DFT results

We ran PBEsol on HSE06 geometries on a V(Si)-V(Si) pair in diamond cubic Si (#227) (charge -1, spin 1/2, about Cs symmetry, nucleus: Si with 4 Si at 2.36 Å, 9.69 Å from the atom with the most spin) (remark: the ground state is unsure; may not be the lowest state of this charge; another electronic state than HSE06's; may be spin-contaminated; not the lowest state that a search found) and found that its ∫(ρ↑ − ρ↓) dV over the atom's Voronoi cell is -0.001 electrons.
When an O atom (bonded to 2 In and 3 Zn; 2.96 Å from the defect) at an O vacancy holding one H (charge +1; as H on metal; the missing O was bonded to 3 In and 1 Zn; nearest metals In at 2.0 Å, In at 2.4 Å, In at 2.5 Å, Zn at 2.9 Å and In at 3.4 Å) in amorphous mixed oxide of indium, gallium and zinc in the atomic proportions 5:1:3 is calculated with r2SCAN meta-GGA (remark: such values missed their lab check; a learned potential made the glass; the structure isn't a minimum in HSE06), the NQCC C_Q for ¹⁷O is -1.75 MHz and the electric-field-gradient (EFG) asymmetry η is 0.40.
When the gas-phase dissociative ionization e⁻ + Cu(OH)(Me-amd) → Cu(OH) + Me-amd⁺ (rearranged) + 2 e⁻ (Me-amd: N,N'-dimethylacetamidinato) is calculated with ωB97M-V//ωB97X-D3(BJ) (remark: not checked against measurements), the thermochemical reaction threshold ΔE(0 K) is 10.84 eV.
When initially bare anatase TiO2(101), after replacing 5.2 O per nm² by 2 F each (1.16 nm² cell) is calculated with HSE06//r²SCAN+rVV10, the E_vac(modified) − E_vac(unmodified), each relative to the potential deep in the slab is 2.05 eV.
When CsCl-type RuAl (r²SCAN geometry) is calculated with r²SCAN + SOC + Boltzmann transport with a constant mean free path (remark: not checked against measurements), the transverse orbital magnetoresistance Δρ/ρ at Bλ = 100 T nm (averaged over three axes) is 0.31 %, the transverse orbital magnetoresistance Δρ/ρ at Bλ = 1000 T nm (averaged over three axes) is 13 %, the relative resistivity change from orbital motion in a longitudinal magnetic field, averaged over three axes at Bℓ = 100 T nm is 0.044 % and the relative resistivity change from orbital motion in a longitudinal magnetic field, averaged over three axes at Bℓ = 1000 T nm is 1.6 %.
When the gas-phase dissociation WCl5(OH)⁻ → WCl4(OH) + Cl⁻ is calculated with ωB97M-V//ωB97X-D3(BJ) (remark: not checked against measurements; far from the other functionals), the E_diss at 0 K is 2.49 eV.
We ran r²SCAN + a Boltzmann size-effect model on Ni2ScAl (Fm-3m) ((001) top surface, current in that plane and perpendicular to [110], single crystal with fully diffuse surfaces) (remark: not checked against measurements; its bulk resistivity comes from a calculation that missed its lab check) and found that its thin-film resistivity at 295 K and 5 nm thickness is 17.4 μΩ cm, its thin-film resistivity at 295 K and 10 nm thickness is 15.5 μΩ cm and its thin-film resistivity at 295 K and 20 nm thickness is 14.5 μΩ cm.
We ran transition-state theory on HSE06-D3(BJ)//r²SCAN+rVV10 on the reaction O-H* + HfI4 → O-HfI3* + HI at a full inhibitor layer of bis(dimethylamino)dimethylsilane (bound by SiMe2(NMe2)2 + H* → SiC4H12N* + C2H7N; 1.7 per nm²) on a-HfO2 (6.7 OH/nm²) (cell footprint 1.19 nm², gas pressure set to 10 Pa) (remark: not checked against measurements; includes a rearrangement of the surface; one patch of a glass that a learned potential made; other bonds change too; with estimated vibrations) and found that its EA (Arrhenius) for volatile product desorption at 250 °C is 0.49 eV and its log10 k_des (k_des in s⁻¹) for the gaseous product at 250 °C is 10.8.
When the reaction [C4H11O3P]* + Ru(tmm)(CO)3 → [C4H11O3P]Ru(tmm)(CO)2* + CO (Ru(tmm)(CO)3 = tricarbonyl(trimethylenemethane)ruthenium) at a full inhibitor layer of butylphosphonic acid (bound by BuPO3H2 + OH* → PC4H10O3* + H2O; 4.5 per nm²), less one molecule per cell, on hydroxylated monoclinic ZrO2(-111), with 4.5 bridging OH per nm² (1.33 nm² cell, gas at 10 Pa) is calculated with transition-state theory on optB88-vdW//r²SCAN+rVV10 (remark: not checked against measurements; from a constrained structure, not a true saddle; the reference layer relaxed to a lower form; with estimated vibrations), the log10(net TOF / s⁻¹) at 150 °C, without competing reactions is -19.5, the log10(net TOF / s⁻¹) at 250 °C, without competing reactions is -15.9 and the log10(net TOF / s⁻¹) at 350 °C, without competing reactions is -13.4.
When C(Be) in bromellite (BeO) (charge state -4, off-site C (interstitial–vacancy-like), free-carrier scattering neglected, defect concentration 1×10²⁰ cm⁻³) is calculated with r²SCAN + T-matrix and Boltzmann transport (remark: this method missed its lab check on dopants that give free carriers), the average phonon-defect scattering rate at 3 THz due to the mass difference only is 0.0054 ns⁻¹, the average phonon-defect scattering rate at 4 THz due to the mass difference only is 0.018 ns⁻¹, the average phonon-defect scattering rate at 6 THz due to the mass difference only is 0.10 ns⁻¹, the average phonon-defect scattering rate at 8 THz due to the mass difference only is 0.40 ns⁻¹, the average phonon-defect scattering rate at 12 THz due to the mass difference only is 3.3 ns⁻¹ and the average phonon-defect scattering rate at 16 THz due to the mass difference only is 3.6 ns⁻¹.
When a free-standing (001) slab of polar orthorhombic (Pca21) Hf0.5Zr0.5O2 with 2 cation layers (polar axis c, Hf and Zr in alternate planes, 1×2 cell, with 1 × (O²⁻ added on the positive face and O²⁻ taken off on the negative face) per 53 Å² cell, faces named by its polarization as cut) is calculated with r²SCAN+rVV10 (remark: not checked against measurements), the bulk energy difference ΔE, parent phase minus monoclinic (P21/c) phase is 39.3 meV per cation.
We ran r²SCAN+rVV10 on an O vacancy in the near-interface region of SiO2 on strained Si0.75Ge0.25(001) (matched to Si) (5.7 Å into the amorphous SiO2 from interface 1, total charge 0, reaction: Si-Si + H2O → Si-OH + H-Si) (remark: one path at one site in one model; not checked against measurements) and found that its activation energy of the forward reaction is 1.41 eV, its Ea,rev is 3.11 eV and its energy difference between final and initial states, E_f − Ei is -1.70 eV.
We ran r²SCAN+rVV10//rev-vdW-DF2 on an adlayer of N(CH3)2 on Si-terminated TiSi(210) (axes b < c < a) (0.97 nm² cell) (remark: not checked against measurements; the surface itself rearranges; a forced packing, past saturation) and found that its integral formation energy per adsorbate at 7.2 nm⁻² coverage, vs. CH4(g), NH3(g) and H2(g) is 2.56 eV.
When an inhibitor layer of octylphosphonic acid (bound by OctPO3H2 + OH* → PC8H18O3* + H2O) on a-SiO2 (4.1 OH/nm²) (1.45 nm² periodic slab model) is calculated with HSE06-D3(BJ)//r²SCAN+rVV10 (remark: r2SCAN+rVV10 missed its lab check on layers' densities and losses; one patch of a glass that a learned potential made; the slab has a lower form), the reaction energy per added molecule from 0 to 0.7 per nm² is -1.34 eV, the reaction energy per added molecule from 0.7 to 1.4 per nm² is -1.05 eV, the reaction energy per added molecule from 1.4 to 2.1 per nm² is -0.81 eV, the reaction energy per added molecule from 2.1 to 2.8 per nm² is -1.00 eV, the reaction energy per added molecule from 2.8 to 3.4 per nm² is -0.48 eV and the reaction energy per added molecule from 3.4 to 4.1 per nm² is -0.86 eV.
When O-site vacancy in 1:1 In:Zn amorphous oxide (cation atomic ratio) (162-atom cell, configuration 1) is calculated with HSE06 (relaxed in HSE06) (remark: a learned potential made the glass; not checked against measurements; corrected for the glass's own relaxation), the long-range migration enthalpy Em from the ground-state site, q = +2 is 1.19 eV.
We ran DFT (PBEsol) on random vacancies on the Hf sublattice of HfN (#225) (Hf-site fraction 12%, overall site fraction 5.8/100) and found that its minimum Hf–Hf nearest-neighbor distance is 2.99 angstrom, its closest Hf···N contact is 1.99 angstrom and its minimum N–N nearest-neighbor distance is 2.86 angstrom.
We ran rev-vdW-DF2 on Sn replacing B next to a vacant N site in a free-standing h-BN monolayer (remark: depends on the cell's size; a lower bound, as the guest's own compounds aren't counted; not checked against measurements) and found that its E^f[D^0] at the B-rich limit, with α-Sn as the Sn reservoir is 5.68 eV and its E^f[D^0] at the N-rich limit, with α-Sn as the Sn reservoir is 5.68 eV.
We ran PBE0-D3(BJ)//ωB97X-D3(BJ) on the fragmentation of an isolated ZnCl(NH2) molecule into ZnCl⁻ and NH2 upon electron attachment (remark: not checked against measurements) and found that its thermochemical reaction threshold ΔE(0 K) is 1.30 eV.
When Al(N(CH3)2)/CoAl(110) (Al/Co-terminated) is calculated with optB88-vdW//rev-vdW-DF2 (remark: the same calculation in rev-vdW-DF2 missed its lab check), the reaction energy to form it from solid aluminum and gaseous CH4, NH3 and H2 is -0.14 eV.
We ran RPBE//rev-vdW-DF2 on the reaction SiHOC(CH3)(CHC(CH3)(O))* → SiOC(CH3)(CHC(CH3)(O))* + H* on Rh(211) (remark: not checked against measurements; a bond is so stretched that an adsorbate may be little more than its pieces) and found that its energy of reaction with all species adsorbed separately is -1.22 eV.
When the reaction Ru(dmpd)2* + H* → Ru(dmpd)* + Hdmpd* on Ru(10-11) (Hdmpd: 2,4-dimethyl-1,3-pentadiene, dmpd: 2,4-dimethylpentadienyl) is calculated with harmonic transition-state theory on optB88-vdW//rev-vdW-DF2 (remark: the same calculation in rev-vdW-DF2 missed its lab check on barriers; the path may rise further; only an estimate, as no saddle converged), the log10 of the forward reaction rate per site in s⁻¹ at unit coverages and 200 °C is -0.9, the log10 of the forward reaction rate per site in s⁻¹ at unit coverages and 300 °C is 1.5, the log10 of the forward reaction rate per site in s⁻¹ at unit coverages and 400 °C is 3.1 and the log10(k_rev/s⁻¹) at 300 °C, per site at unit coverages is -30.8.
We ran HSE06 (partly with r²SCAN force constants) + T-matrix and Boltzmann transport on La on In's site in ZnInGaO4 (R3m) (ordered model, neutral, 1e20 defects/cm³, averaged over directions) (remark: the same calculation in r2SCAN missed its lab check; the real, disordered material conducts heat much less well) and found that its LTC at 300 K with a 20 nm boundary MFP is 5.46 W/m·K, its LTC at 300 K with a 100 nm boundary MFP is 9.47 W/m·K and its LTC at 300 K with a 1000 nm boundary MFP is 15.7 W/m·K.
We ran HSE06 on r²SCAN geometries (VASP) on Li_i at a (110) anti-phase boundary (APB) in GaP (#216) (after an in-plane translation from the ideal structure, charge state +1, relative to its most stable bulk site) (remark: not checked against measurements) and found that its segregation energy at a site with 3 phosphorus and 1 gallium neighbours, 1.1 Å from the fault centre is 0.139 eV and its site energy ΔE for 4-fold P coordination, 4.8 Å from the central plane of the planar defect is -0.011 eV.
We ran rev-vdW-DF2 on N(CH3)2-covered N/Ti-terminated TiN(100) (periodic surface cell of 1.07 square nanometres) (remark: the surface itself rearranges; a forced packing, past saturation) and found that its electron work function at a surface coverage of 7.5 nm⁻² is 3.20 eV and its average Bader charge per adsorbate at a coverage of 7.5 nm⁻² is -0.47 e.
When a surface W atom (bonded to 10 W, and to Cl of the adsorbate; 0.1 Å above the adsorbate-free surface's top heavy atom) beside intact adsorbed HCl on W(110) (clean surface) (coverage = 0.88/nm2) is calculated with r²SCAN ΔSCF on r²SCAN+rVV10 geometries (remark: its lab check passed, but had no case like this; at best metastable, as a reacted form is lower), the W 4f7/2 core-electron binding energy (CEBE) from EF on a scale anchored to one measured line is 31.27 eV, the W 4f7/2 chemical shift referenced to the substrate's own W 4f7/2 line is -0.12 eV, the initial-state term of ΔEB(W 4f7/2) relative to the substrate line is 0.04 eV and the W 4f7/2 core-level shift from the substrate line (final-state part only) is -0.16 eV.
We ran ωB97M-V without VV10//ωB97X-D3(BJ) on gaseous Co(CO)2(NO)(NH3) (name: amminedicarbonyl(nitrosyl)cobalt) (remark: not checked against measurements; spin-contaminated) and found that its isotropic static electronic polarizability is 13.3 Å³.
When P42/nmc-phase ZrO2 whose cation sites are 6.25% Mg and whose O sites are 3.12% vacant, the vacancies compensating the dopant (Zr30Mg2O62 SQS supercell, one configuration, matched to the polar phase's (001) plane at +2% biaxial strain, own lowest-energy orientation) is calculated with r²SCAN+rVV10 (remark: the tetragonal cell is distorted, and is tetragonal only on average), the average QTAIM atomic charge of Mg is 1.77 e, the average QTAIM atomic charge of Zr is 2.69 e and the average QTAIM atomic charge of O is -1.36 e.
We ran RPBE-D3//r²SCAN+rVV10 on HF adsorbed on the clean NiO(100) surface (coverage 0.73 per nm², reacted: split into F (on Ni) and H (on O), 1 F-H bond opened) (remark: not checked against measurements; no Hubbard U; other products may be lower) and found that its adsorption energy of the reacted state relative to the gas-phase molecule (negative if exothermic) is -0.49 eV.
We ran DFT-LDA on wurtzite ZnO with Ca on 8.33% of the cation sites ((0001) film at -3% biaxial strain, one quasi-random Zn44Ca4O48 cell, single domain) (remark: the same calculation in r2SCAN+rVV10 missed its lab check) and found that its piezoelectric strain coefficient d33,f of a clamped thin film, normal to the film plane is 3.68 pm/V.
We ran PBE0-D3(BJ)/SMD//B3LYP-D4 on the aqueous reaction in which H2O2 combined with NH3 oxidizes the silicon–silicon bond of Si(SiH3)F2-SiH3 (a molecular model of silicon) (1 mol dm⁻³ preassociated etchant, 3 further water molecules treated explicitly, oxidation in more than one elementary step) (remark: this method missed its lab check; the change with temperature is unreliable) and found that its log₁₀(k_TST/s⁻¹) per bond (80 °C, [preassociated etchant] = 1 M) is 7.7.
When the gas-phase dissociative ionization e⁻ + MgMe2 → MgMe + CH3⁺ + 2 e⁻ is calculated with r²SCAN-D4//ωB97X-D3(BJ) (remark: not checked against measurements), the thermochemical reaction threshold ΔE(0 K) is 12.60 eV.
When the reaction TiBr4* + H* → TiBr3* + HBr* on Si/Ti-terminated C54-TiSi2(131) (axes a < b < c) is calculated with r²SCAN+rVV10//rev-vdW-DF2 (remark: the same calculation in rev-vdW-DF2 missed its lab check; probably too high; only an estimate, as no saddle converged), the Ea relative to separately adsorbed reactants is 1.35 eV.